Calculated properties

At the DFT (r2SCAN) level, ilmenite-type TiSnO₃ [R3̄, no. 148] shows a net magnetic moment of 0.00 μB per atom.
At the DFT (PBE) level, TiTaO₄ [Cmmm, no. 65] shows a net magnetic moment of 0.13 μB per atom.
According to r²SCAN+rVV10, AgSe₃I [Pmna, no. 53] has a net magnetic moment of 0.00 μB per atom.
At the DFT (r2SCAN) level, Au₂In₂Sn [P6₃/mmc, no. 194] shows a net magnetic moment of 0.00 μB per atom.
At the DFT (r2SCAN) level, MnCoAs [P4/nmm] shows a net magnetic moment of 0.00 μB per atom.
At the DFT (PBE) level, KNiCrF₆ [P4/nmm, no. 129] shows a net magnetic moment of 0.56 μB per atom.
At the r²SCAN+rVV10 level, PbSn3O8 [Pmmm] shows a net magnetic moment of 0.00 μB per atom.
According to DFT (r2SCAN), Ba2SiO4 [Cmcm] has a net magnetic moment of 0.00 μB per atom.
According to DFT (r2SCAN), YZrMn4 [F-43m] has a net magnetic moment of 0.00 μB per atom.
According to r²SCAN+U, LiCrVO₃ [C2/m, no. 12] has a net magnetic moment of 0.00 μB per atom.
At the DFT (r2SCAN) level, AuSnF₈ [Cm, no. 8] shows a net magnetic moment of 0.00 μB per atom.
At the r²SCAN+U level, NaFePdF₆ [R3, no. 146] shows a net magnetic moment of 0.00 μB per atom.
According to r²SCAN+rVV10, EuHfO3 [Imma] (remark: the magnetic order is undecided) has a net magnetic moment of 1.40 μB per atom.
At the DFT (r2SCAN) level, sodium yttrium fluoride [P4/mmm, no. 123] shows a net magnetic moment of 0.00 μB per atom.
At the DFT (r2SCAN) level, Ac₂MgO₄ [I4/mmm, no. 139] shows a net magnetic moment of 0.00 μB per atom.
At the DFT (r2SCAN) level, CuVO₂ [R3̄m, no. 166] shows a net magnetic moment of 0.00 μB per atom.
At the r²SCAN+rVV10 level, K₂NiCl₆ [P4/mmm, no. 123] shows a net magnetic moment of 0.00 μB per atom.
At the DFT (r2SCAN) level, TlMn₂ScSe₄ [P3̄m1, no. 164] shows a net magnetic moment of 0.00 μB per atom.
At the DFT (r2SCAN) level, KHg2TaF6 [Fm-3m] shows a net magnetic moment of 0.00 μB per atom.
At the DFT (PBE) level, TiTaC₂ [R3̄m, no. 166] shows a net magnetic moment of 0.00 μB per atom.
According to DFT (r2SCAN), MgTiMo₂O₆ [Imm2, no. 44] has a net magnetic moment of 0.00 μB per atom.
According to PBE0, Ba₂Zr₃F₁₆ [P1̄, no. 2] has a net magnetic moment of 0.00 μB per atom.
At the DFT (r2SCAN) level, CaRuRhP₂ [P4/nmm, no. 129] (remark: the magnetic order is undecided) shows a net magnetic moment of 0.08 μB per atom.
At the DFT (r2SCAN) level, BaRhPdAs₂ [I4/mmm, no. 139] (remark: the magnetic order is undecided) shows a net magnetic moment of 0.07 μB per atom.